Compound & Functional & Remark & Static relative permittivity ε$_{r}$ \\
\hline
amorphous Se-Te-Ge-Si (30 at.% Te, 20 at.% Ge and 10 at.% Si, balance Se) & r²SCAN & a learned potential made the glass & 11.5 \\
amorphous silicon boron oxynitride (B/(Si+B) = 0.43, N/(N+O) = 0.2) & r²SCAN & a learned potential made the glass & 4.32 \\
amorphous Zn$_{0.7}$In$_{0.3}$O$_{x}$ & r²SCAN & a learned potential made the glass & 13.1 \\
amorphous hafnium silicon oxynitride (Si/(Hf+Si) = 0.12, N/(N+O) = 0.5) & r²SCAN & a learned potential made the glass & 23.0 \\
amorphous Si$_{0.58}$Ba$_{0.26}$Al$_{0.08}$Zr$_{0.08}$O$_{1.7}$ & r²SCAN & a learned potential made the glass & 8.13 \\
amorphous silicon yttrium oxynitride (Y/(Si+Y) = 0.29, N/(N+O) = 0.5) & r²SCAN & a learned potential made the glass & 11.0 \\
amorphous B50N32C18 at 2.855 g/cm³ & r²SCAN & a learned potential made the glass & 10.2 \\
amorphous Ti$_{0.84}$Pb$_{0.08}$W$_{0.08}$O$_{2}$ & r²SCAN & a learned potential made the glass & 29.8 \\
amorphous Zn74Mg15Zr11 oxide & r²SCAN & a learned potential made the glass & 13.2 \\
amorphous La$_{0.65}$Nb$_{0.29}$Hf$_{0.06}$O$_{1.82}$ & r²SCAN & a learned potential made the glass & 23.7 \\
amorphous B$_{0.6}$C$_{0.35}$N$_{0.05}$ (density 2.503 g/cm³) & r²SCAN & a learned potential made the glass & 13.5 \\
amorphous Zn60Sn31In9 oxide & r²SCAN & a learned potential made the glass & 14.4 \\
amorphous Ge21Sb15Se35Te29 & r²SCAN & a learned potential made the glass & 19.8 \\
amorphous Sb$_{0.46}$Se$_{0.54}$ & r²SCAN & a learned potential made the glass & 28.4 \\
amorphous Ta$_{0.83}$Al$_{0.17}$O$_{2.33}$ & r²SCAN & a learned potential made the glass & 16.2 \\
amorphous Zn$_{0.58}$Ge$_{0.23}$W$_{0.19}$O$_{1.61}$ & r²SCAN & a learned potential made the glass & 11.8 \\